Computed values

monoclinic In$_4$Mg$_2$Sr$_3$ (space group No. 12) / DFT (r2SCAN) / states at the Fermi level 0.46 per eV per atom